At the DFT-r2SCAN level, the (11-20) surface of InAl2PSb2 [P3m1] (8.5 Å film) shows a surface energy per unit area of 0.5 J/m2.

At the DFT-PBEsol level, the (001) surface of BaSe3 [Cmcm] (8.8 Å film) shows a surface energy per unit area of 0.3 J/m2.

According to BEEF-vdW, the (100) surface of Fe4Pt3Pd2 [C2/m] (8.0 Å film) (remark: doubtful: it includes the strain energy of another functional's geometry) has a surface energy per unit area of 1.9 J/m2.

At the DFT (LDA) level, the (11-20) surface of Co5Pd3 [P3m1] (6.5 Å film) (remark: doubtful: it includes the strain energy of another functional's geometry) shows a surface energy per unit area of 2.7 J/m2.